Formula & Case & Functional & Remark & Height above the adsorbate-free surface's top heavy atom [Å] \\
\hline
adsorbate-free Cu(111) & Cl atom (bonded to Al; Cl-Al 2.08 Å) of intact adsorbed Al2Cl6, 1.14 nm⁻² coverage & r2SCAN+rVV10 & partly dissociated, with a bond stretched by over 18%; at best metastable, as a reacted form is lower & 5.6 \\